r²SCAN+rVV10 predicts that the etch step (*O)2SiF2 + HCl(g) → (*O)SiClF2 + *OH (HCl breaking the Si-O back bond) on a-SiO2 with a surface fluorine concentration of 4.1 at./nm² (at the Si atom initially bonded to two F (1.56, 1.58 Å) and two O (1.60, 1.61 Å), 1.61 Å bond cleaved, 1.45 nm² surface cell) (remark: one patch of a glass that a learned potential made; one site of one small amorphous model; the surface is metastable, as it has a lower form) has a product Si-Cl bond length (new bond) of 2.02 Å and a product O-H bond length (new bond) of 0.96 Å.
r²SCAN+rVV10 predicts that the etch step (*Ge)2(*GeH)Si(OH) + HCl(g) → (*Ge)2(*GeH)SiCl + H2O(g) (HCl replacing OH) on (OH + H)/Si0.5Ge0.5(100) (one Si–OH and one Ge–H per dimer, alternate sides of the row) (attack on the 1.66 Å bond of the Si with pre-reaction bonds to O (1.66 Å) and Ge (2.39, 2.39, 2.46 Å), in a cell of 1.22 nm²) (remark: one random arrangement of the alloy) has a product Si-Cl bond length (new bond) of 2.08 Å.
r²SCAN+rVV10 gives the etch step (*Si)2(*SiF)Si• + BCl3(g) → (*Si)2(*SiF)SiCl + BCl2(g) (the dangling bond taking Cl from BCl3) on (2×1) Si(100) with F on every dimer atom, one each (simulation cell with a 1.18 nm² cross-section parallel to the surface) a Si-Cl distance of the newly formed bond in the product of 2.06 Å.
r²SCAN+rVV10 gives the etch step (*N)2(*NH)SiF + HCl(g) → (*N)(*NH)SiClF + *NH (HCl breaking the Si-N back bond (to *N)) on β-Si3N4(0001) with 6.0 × 10^14 cm⁻² NH2 and 6.0 × 10^14 cm⁻² NH (simulation cell with a 1.50 nm² cross-section parallel to the surface) a Si-Cl distance of the newly formed bond in the product of 2.33 Å and a N-H distance of the newly formed bond in the product of 1.00 Å.
r²SCAN+rVV10 gives the etch step (*C)3Si(OH) + HCl(g) → (*C)3SiCl + H2O(g) (HCl replacing OH) on 4H-SiC(0001) with one OH bonded to every surface silicon atom (computational cell spanning 0.98 nm² in the surface plane) (remark: on the hexagonally stacked one of this polytype's two terraces) a product Si-Cl bond length (new bond) of 2.09 Å.